Computed values

At the r2SCAN meta-GGA level, Ni6AuZnN2 in Fm-3m shows an average atomic basin volume of nickel from Bader analysis of 10.1 Å³, an average atomic basin volume of gold from Bader analysis of 18.1 Å³, an average atomic basin volume of zinc from Bader analysis of 12.7 Å³ and an average atomic basin volume of nitrogen from Bader analysis of 7.7 Å³. According to r2SCAN+rVV10, lithium yttrium scandium telluride (Li$_{3}$Y$_{2}$ScTe$_{6}$) in No. 12 has an average atomic basin volume of lithium from Bader analysis of 4.2 Å³, an average atomic basin volume of yttrium from Bader analysis of 16.1 Å³, an average atomic basin volume of scandium from Bader analysis of 12.0 Å³ and an average atomic basin volume of tellurium from Bader analysis of 45.6 Å³.